Simulation summary

Rb<sub>3</sub>LiBr<sub>4</sub> (space group R-3c), element: Li by BSE on r2SCAN → depth of the Li K edge's first peak under the conduction band by the Bethe-Salpeter equation 2.4 eV, linear dichroism of the Li K edge 21.80 Mb